First-principles data

compound & symmetry & case & functional & theoretical band gap [eV] \\
\hline
ordered VPtS$_{3}$Te$_{0.5}$Se$_{0.5}$ & Cm, #8 & - & PBEsol+DMFT & 0.00 \\
trigonal Mo2ReS4Se2 & P3m1 & - & HSE06+D3(BJ) & 0.00 \\
TeSe$_{3}$O$_{8}$ & Pm, #6 & ε_[010] = -1%, uniaxial & DD-r2SCANH & 5.62 \\
CaMgPH & P6$_{3}$mc, #186 & - & WC & 1.14 \\
GdCr$_{2}$Ge$_{2}$ & I4/mmm, #139 & - & HSE06 hybrid DFT & 0.00 \\
BaMgAsH & P4/nmm, #129 & - & r2SCAN meta-GGA & 1.73 \\
Mg$_{8}$TiSi$_{3}$O$_{16}$ & Pm, #6 & - & PBEsol+U & 4.63 \\
Ta$_{2}$Ir$_{5}$Fe & Amm2, #38 & - & DFT (PBEsol) & 0.00 \\